polar orthorhombic (Pca21) Hf0.5Zr0.5O2 with La on 3.12% of the cation sites and F on 1.56% of the anion sites, stress-free, one quasi-random Zr16Hf15LaO63F cell, single domain, axis 1 the long one and 3 along the polarization as counted from fluorite
functional: LDA
remark: not checked against measurements
piezoelectric coefficient e$_{33}$: -1.67 C m⁻²
piezoelectric coefficient e$_{31}$: -1.27 C m⁻²
piezoelectric coefficient e$_{32}$: -1.50 C m⁻²
piezoelectric coefficient e$_{15}$: -0.18 C m⁻²
piezoelectric coefficient e$_{24}$: 0.76 C m⁻²

polar orthorhombic (Pca21) ZrO2, (101) film at +2% biaxial strain, single domain, axis 1 the long one and 3 along the polarization as counted from fluorite
functional: PBEsol
remark: not checked against measurements
piezoelectric coefficient e$_{33}$: -1.61 C m⁻²
piezoelectric coefficient e$_{31}$: -2.34 C m⁻²
piezoelectric coefficient e$_{32}$: -1.83 C m⁻²
piezoelectric coefficient e$_{15}$: -0.33 C m⁻²
piezoelectric coefficient e$_{24}$: 0.85 C m⁻²

polar orthorhombic (Pca21) ZrO$_2$ with Cr on 6.25% of the cation sites and compensating vacancies on 1.56% of the O sites, zero stress, single Zr$_{30}$Cr$_2$O$_{63}$ SQS, single domain, axis 1 ∥ long axis, axis 3 ∥ P (fluorite reference)
functional: LDA
remark: not checked against measurements
piezoelectric coefficient e$_{33}$: -1.79 C m⁻²
piezoelectric coefficient e$_{31}$: -0.78 C m⁻²
piezoelectric coefficient e$_{32}$: -1.45 C m⁻²
piezoelectric coefficient e$_{15}$: -0.05 C m⁻²
piezoelectric coefficient e$_{24}$: 0.73 C m⁻²

anion-substituted WZ Zn$_{0.67}$Mg$_{0.33}$O ([Se] = 8.33% of anions), stress-free, Zn$_{32}$Mg$_{16}$O$_{44}$Se$_4$ SQS supercell, one configuration, monodomain
functional: HSE06
remark: not checked against measurements
piezoelectric coefficient e$_{33}$: 1.25 C m⁻²
piezoelectric coefficient e$_{31}$: -0.51 C m⁻²
piezoelectric coefficient e$_{15}$: -0.40 C m⁻²
substrate-clamped piezoelectric coefficient (e$_{31}$,f): -1.10 C m⁻²

indium-doped wurtzite GaN (33.3% of cation sites), stress-free, Ga$_{32}$In$_{16}$N$_{48}$ SQS supercell, one configuration, monodomain
functional: r²SCAN
remark: not checked against measurements
piezoelectric coefficient e$_{33}$: 0.91 C m⁻²
piezoelectric coefficient e$_{31}$: -0.48 C m⁻²
piezoelectric coefficient e$_{15}$: -0.33 C m⁻²
substrate-clamped piezoelectric coefficient (e$_{31}$,f): -0.75 C m⁻²

wurtzite Al0.75Sc0.25N with Mg on 8.33% of the cation sites and Ti on 8.33% of the cation sites, stress-free, one quasi-random Al28Sc12Ti4Mg4N48 cell, single domain
functional: HSE06
remark: not checked against measurements
piezoelectric coefficient e$_{33}$: 2.56 C m⁻²
piezoelectric coefficient e$_{31}$: -0.67 C m⁻²
piezoelectric coefficient e$_{15}$: -0.21 C m⁻²
substrate-clamped piezoelectric coefficient (e$_{31}$,f): -2.35 C m⁻²

w-GaN:Sc with Sc at 25% of cation sites, filling adjacent (0001) cation layers successively, σ = 0, Ga$_{36}$Sc$_{12}$N$_{48}$ supercell, monodomain
functional: PBEsol
remark: not checked against measurements
piezoelectric coefficient e$_{33}$: 0.79 C m⁻²
piezoelectric coefficient e$_{31}$: -0.34 C m⁻²
piezoelectric coefficient e$_{15}$: -0.39 C m⁻²
substrate-clamped piezoelectric coefficient (e$_{31}$,f): -0.61 C m⁻²

lutetium-doped wurtzite GaN (33.3% of cation sites), (0001) film, biaxial strain ε = -2%, one Ga$_{32}$Lu$_{16}$N$_{48}$ quasirandom cell, no domain walls
functional: r2SCAN+rVV10
remark: not checked against measurements
piezoelectric coefficient e$_{33}$: 1.16 C m⁻²
piezoelectric coefficient e$_{31}$: -0.61 C m⁻²
piezoelectric coefficient e$_{15}$: -0.44 C m⁻²
substrate-clamped piezoelectric coefficient (e$_{31}$,f): -1.17 C m⁻²

wurtzite-type AlN with lithium substituted on 8.33% and hafnium on 16.7% of the cation sites, stress-free, Al$_{36}$Hf$_8$Li$_4$N$_{48}$ SQS supercell, one configuration, monodomain
functional: r²SCAN
remark: not checked against measurements
piezoelectric coefficient e$_{33}$: 2.28 C m⁻²
piezoelectric coefficient e$_{31}$: -0.60 C m⁻²
piezoelectric coefficient e$_{15}$: -0.35 C m⁻²
substrate-clamped piezoelectric coefficient (e$_{31}$,f): -1.73 C m⁻²

boron-doped wurtzite AlN (8.33% of cation sites), (0001) film, biaxial strain ε = +3%, one Al$_{44}$B$_4$N$_{48}$ quasirandom cell, no domain walls
functional: r2SCAN+rVV10
remark: not checked against measurements
piezoelectric coefficient e$_{33}$: 2.15 C m⁻²
piezoelectric coefficient e$_{31}$: -0.38 C m⁻²
piezoelectric coefficient e$_{15}$: 0.04 C m⁻²
substrate-clamped piezoelectric coefficient (e$_{31}$,f): -1.15 C m⁻²

polar Pca2₁ ZrO$_2$ with cation-site fractions of 3.12% Mg and 6.25% Nb, zero stress, single Zr$_{29}$Nb$_2$MgO$_{64}$ SQS, single domain, axis 1 ∥ long axis, axis 3 ∥ P (fluorite reference)
functional: LDA
remark: not checked against measurements
piezoelectric coefficient e$_{33}$: -1.80 C m⁻²
piezoelectric coefficient e$_{31}$: -1.37 C m⁻²
piezoelectric coefficient e$_{32}$: -1.76 C m⁻²
piezoelectric coefficient e$_{15}$: -0.20 C m⁻²
piezoelectric coefficient e$_{24}$: 0.79 C m⁻²

silicon-doped HfO$_2$ in the polar Pca2_1 phase, Si on 6.25% of cation sites, (111) film, +1% biaxial strain, Hf$_{30}$Si$_2$O$_{64}$ SQS cell, single domain, axis 1 = long axis, axis 3 ∥ P (fluorite reference)
functional: r²SCAN
remark: not checked against measurements
piezoelectric coefficient e$_{33}$: -2.69 C m⁻²
piezoelectric coefficient e$_{31}$: -4.01 C m⁻²
piezoelectric coefficient e$_{32}$: -2.05 C m⁻²
piezoelectric coefficient e$_{15}$: -0.89 C m⁻²
piezoelectric coefficient e$_{24}$: 0.59 C m⁻²

lanthanum-doped wurtzite Al$_{0.67}$Sc$_{0.33}$N (16.7% of cation sites), (0001) film, biaxial strain ε = -2%, one Al$_{24}$Sc$_{16}$La$_8$N$_{48}$ quasirandom cell, no domain walls
functional: PBEsol
remark: not checked against measurements
piezoelectric coefficient e$_{33}$: 2.13 C m⁻²
piezoelectric coefficient e$_{31}$: -0.63 C m⁻²
piezoelectric coefficient e$_{15}$: -0.89 C m⁻²
substrate-clamped piezoelectric coefficient (e$_{31}$,f): -1.88 C m⁻²

wurtzite-type Al$_{0.67}$Sc$_{0.33}$N with zinc substituted on 4.17% and hafnium on 4.17% of the cation sites, stress-free, Al$_{28}$Sc$_{16}$Hf$_2$Zn$_2$N$_{48}$ SQS supercell, one configuration, monodomain
functional: r²SCAN
remark: not checked against measurements
piezoelectric coefficient e$_{33}$: 2.57 C m⁻²
piezoelectric coefficient e$_{31}$: -0.69 C m⁻²
piezoelectric coefficient e$_{15}$: -0.23 C m⁻²
substrate-clamped piezoelectric coefficient (e$_{31}$,f): -2.42 C m⁻²

wurtzite-type AlN with calcium substituted on 4.17% and zirconium on 4.17% of the cation sites, stress-free, Al$_{44}$Ca$_2$Zr$_2$N$_{48}$ SQS supercell, one configuration, monodomain
functional: HSE06
remark: not checked against measurements
piezoelectric coefficient e$_{33}$: 1.75 C m⁻²
piezoelectric coefficient e$_{31}$: -0.63 C m⁻²
piezoelectric coefficient e$_{15}$: -0.33 C m⁻²
substrate-clamped piezoelectric coefficient (e$_{31}$,f): -1.26 C m⁻²

wurtzite Al$_{0.75}$Sc$_{0.25}$N:O with 6.25% anion-site substitution and 2.08% of cation sites vacant for charge compensation, (0001) film, biaxial strain ε = +2%, one Al$_{35}$Sc$_{12}$N$_{45}$O$_3$ quasirandom cell, no domain walls
functional: r2SCAN+rVV10
remark: not checked against measurements
piezoelectric coefficient e$_{33}$: 2.57 C m⁻²
piezoelectric coefficient e$_{31}$: -0.57 C m⁻²
piezoelectric coefficient e$_{15}$: -0.14 C m⁻²
substrate-clamped piezoelectric coefficient (e$_{31}$,f): -2.05 C m⁻²

polar orthorhombic (Pca21) Hf$_{0.5}$Zr$_{0.5}$O$_2$ with Sb on 18.8% of the cation sites and compensating vacancies on 4.69% of the O sites, zero stress, single Hf$_{13}$Zr$_{13}$Sb$_6$O$_{61}$ SQS, single domain, axis 1 ∥ long axis, axis 3 ∥ P (fluorite reference)
functional: HSE06
remark: not checked against measurements
piezoelectric coefficient e$_{33}$: -1.18 C m⁻²
piezoelectric coefficient e$_{31}$: -2.31 C m⁻²
piezoelectric coefficient e$_{32}$: -1.52 C m⁻²
piezoelectric coefficient e$_{15}$: -0.67 C m⁻²
piezoelectric coefficient e$_{24}$: 0.30 C m⁻²

polar orthorhombic (Pca21) Hf0.5Zr0.5O2 with S on 3.12% of the anion sites, stress-free, one quasi-random Hf16Zr16O62S2 cell, single domain, axis 1 the long one and 3 along the polarization as counted from fluorite
functional: LDA
remark: not checked against measurements
piezoelectric coefficient e$_{33}$: -1.66 C m⁻²
piezoelectric coefficient e$_{31}$: -1.08 C m⁻²
piezoelectric coefficient e$_{32}$: -1.50 C m⁻²
piezoelectric coefficient e$_{15}$: -0.16 C m⁻²
piezoelectric coefficient e$_{24}$: 0.72 C m⁻²

polar orthorhombic (Pca21) ZrO$_2$ with In on 6.25% of the cation sites and compensating vacancies on 1.56% of the O sites, (001) film, 0% biaxial strain, Zr$_{30}$In$_2$O$_{63}$ SQS cell, single domain, axis 1 = long axis, axis 3 ∥ P (fluorite reference)
functional: PBEsol
remark: not checked against measurements
piezoelectric coefficient e$_{33}$: -1.29 C m⁻²
piezoelectric coefficient e$_{31}$: -1.35 C m⁻²
piezoelectric coefficient e$_{32}$: -1.51 C m⁻²
piezoelectric coefficient e$_{15}$: -0.15 C m⁻²
piezoelectric coefficient e$_{24}$: 0.74 C m⁻²

cerium-doped HfO$_2$ in the polar Pca2_1 phase, Ce on 12.5% of cation sites, zero stress, single Hf$_{28}$Ce$_4$O$_{64}$ SQS, single domain, axis 1 ∥ long axis, axis 3 ∥ P (fluorite reference)
functional: LDA
remark: not checked against measurements
piezoelectric coefficient e$_{33}$: -1.60 C m⁻²
piezoelectric coefficient e$_{31}$: -1.08 C m⁻²
piezoelectric coefficient e$_{32}$: -1.24 C m⁻²
piezoelectric coefficient e$_{15}$: -0.07 C m⁻²
piezoelectric coefficient e$_{24}$: 0.72 C m⁻²

polar orthorhombic (Pca21) ZrO2 with Ga on 12.5% of the cation sites and F on 6.25% of the anion sites, stress-free, one quasi-random Zr28Ga4O60F4 cell, single domain, axis 1 the long one and 3 along the polarization as counted from fluorite
functional: PBEsol
remark: not checked against measurements; functionals disagree widely
piezoelectric coefficient e$_{33}$: -1.41 C m⁻²

dysprosium-doped wurtzite AlN (25% of cation sites), stress-free, Al$_{36}$Dy$_{12}$N$_{48}$ SQS supercell, one configuration, monodomain
functional: LDA
remark: not checked against measurements
piezoelectric coefficient e$_{33}$: 2.02 C m⁻²
piezoelectric coefficient e$_{31}$: -0.78 C m⁻²
piezoelectric coefficient e$_{15}$: -0.43 C m⁻²
substrate-clamped piezoelectric coefficient (e$_{31}$,f): -1.76 C m⁻²

wurtzite GaN doped with 33.3% Sc on the cation sites, with the dopants aligned in continuous columns along the c axis, σ = 0, Ga$_{32}$Sc$_{16}$N$_{48}$ supercell, monodomain
functional: r²SCAN
remark: not checked against measurements
piezoelectric coefficient e$_{33}$: 1.50 C m⁻²
piezoelectric coefficient e$_{31}$: -0.48 C m⁻²
piezoelectric coefficient e$_{15}$: -0.26 C m⁻²
substrate-clamped piezoelectric coefficient (e$_{31}$,f): -1.19 C m⁻²

wurtzite-type ZnO with sodium substituted on 8.33% and aluminum on 8.33% of the cation sites, stress-free, Zn$_{40}$Na$_4$Al$_4$O$_{48}$ SQS supercell, one configuration, monodomain
functional: LDA
remark: not checked against measurements
piezoelectric coefficient e$_{33}$: 1.35 C m⁻²
piezoelectric coefficient e$_{31}$: -0.60 C m⁻²
piezoelectric coefficient e$_{15}$: -0.49 C m⁻²
substrate-clamped piezoelectric coefficient (e$_{31}$,f): -1.34 C m⁻²

gadolinium-doped wurtzite GaN (16.7% of cation sites), (0001) film, biaxial strain ε = -1%, one Ga$_{40}$Gd$_8$N$_{48}$ quasirandom cell, no domain walls
functional: r²SCAN
remark: not checked against measurements
piezoelectric coefficient e$_{33}$: 0.92 C m⁻²
piezoelectric coefficient e$_{31}$: -0.58 C m⁻²
piezoelectric coefficient e$_{15}$: -0.39 C m⁻²
substrate-clamped piezoelectric coefficient (e$_{31}$,f): -0.93 C m⁻²

wurtzite-type GaN with calcium substituted on 12.5% and zirconium on 12.5% of the cation sites, stress-free, Ga$_{36}$Ca$_6$Zr$_6$N$_{48}$ SQS supercell, one configuration, monodomain
functional: HSE06
remark: not checked against measurements
piezoelectric coefficient e$_{33}$: 1.37 C m⁻²
piezoelectric coefficient e$_{31}$: -0.46 C m⁻²
piezoelectric coefficient e$_{15}$: -0.25 C m⁻²
substrate-clamped piezoelectric coefficient (e$_{31}$,f): -1.06 C m⁻²

boron-doped wurtzite Al$_{0.67}$Sc$_{0.33}$N (16.7% of cation sites), (0001) film, biaxial strain ε = 0%, one Al$_{24}$Sc$_{16}$B$_8$N$_{48}$ quasirandom cell, no domain walls
functional: LDA
remark: not checked against measurements
piezoelectric coefficient e$_{33}$: 2.88 C m⁻²
piezoelectric coefficient e$_{31}$: -0.74 C m⁻²
piezoelectric coefficient e$_{15}$: -0.21 C m⁻²
substrate-clamped piezoelectric coefficient (e$_{31}$,f): -2.80 C m⁻²

polar orthorhombic (Pca21) Hf$_{0.5}$Zr$_{0.5}$O$_2$ with Ga on 12.5% of the cation sites and compensating vacancies on 3.12% of the O sites, (001) film, 0% biaxial strain, Hf$_{14}$Zr$_{14}$Ga$_4$O$_{62}$ SQS cell, single domain, axis 1 = long axis, axis 3 ∥ P (fluorite reference)
functional: PBEsol
remark: not checked against measurements
piezoelectric coefficient e$_{33}$: -1.29 C m⁻²
piezoelectric coefficient e$_{31}$: -1.29 C m⁻²
piezoelectric coefficient e$_{32}$: -1.51 C m⁻²
piezoelectric coefficient e$_{15}$: -0.12 C m⁻²
piezoelectric coefficient e$_{24}$: 0.63 C m⁻²

Ge-doped wurtzite GaN with Ge on 18.8% of cation sites and charge-compensating vacancies on 6.25% of cation sites, stress-free, Ga$_{36}$Ge$_9$N$_{48}$ SQS supercell, one configuration, monodomain
functional: LDA
remark: not checked against measurements
piezoelectric coefficient e$_{33}$: 0.82 C m⁻²
piezoelectric coefficient e$_{31}$: -0.45 C m⁻²
piezoelectric coefficient e$_{15}$: -0.31 C m⁻²
substrate-clamped piezoelectric coefficient (e$_{31}$,f): -0.65 C m⁻²

wurtzite-type GaN with calcium substituted on 4.17% and hafnium on 4.17% of the cation sites, stress-free, Ga$_{44}$Ca$_2$Hf$_2$N$_{48}$ SQS supercell, one configuration, monodomain
functional: HSE06
remark: not checked against measurements
piezoelectric coefficient e$_{33}$: 0.97 C m⁻²
piezoelectric coefficient e$_{31}$: -0.44 C m⁻²
piezoelectric coefficient e$_{15}$: -0.29 C m⁻²
substrate-clamped piezoelectric coefficient (e$_{31}$,f): -0.73 C m⁻²

erbium-doped wurtzite AlN (8.33% of cation sites), stress-free, Al$_{44}$Er$_4$N$_{48}$ SQS supercell, one configuration, monodomain
functional: r²SCAN
remark: not checked against measurements
piezoelectric coefficient e$_{33}$: 1.64 C m⁻²
piezoelectric coefficient e$_{31}$: -0.63 C m⁻²
piezoelectric coefficient e$_{15}$: -0.31 C m⁻²
substrate-clamped piezoelectric coefficient (e$_{31}$,f): -1.20 C m⁻²

wurtzite AlN with La on 8.33% of the cation sites, (0001) film at +1% biaxial strain, one quasi-random Al44La4N48 cell, single domain
functional: r2SCAN+rVV10
remark: not checked against measurements
piezoelectric coefficient e$_{33}$: 1.70 C m⁻²
piezoelectric coefficient e$_{31}$: -0.53 C m⁻²
piezoelectric coefficient e$_{15}$: -0.37 C m⁻²
substrate-clamped piezoelectric coefficient (e$_{31}$,f): -1.11 C m⁻²